Computed values

Crystal & Symmetry & Case & Functional & Slab thickness between the outermost non-H nuclei [Å] & Minimum interatomic distance excluding H atoms [Å] \\
\hline
Ge2Si & P-3m1, #164 & (10-10) surface, 10.3 Å film with H-terminated surfaces & HSE06 hybrid DFT & 9.146 & 2.349 \\
SnGe & P6_3/mmc, #194 & (0001) surface, 21.2 Å film with H-terminated surfaces & r2SCAN meta-GGA & 18.32 & 2.451 \\
GeSi3 & I-42d, #122 & (110) surface, 3.9 Å film with H-terminated surfaces & HSE06 hybrid DFT & 1.940 & 2.340 \\
SnGe2 & Cmcm, #63 & (001) surface, 10.3 Å film with H-terminated surfaces & r2SCAN meta-GGA & 8.146 & 2.456 \\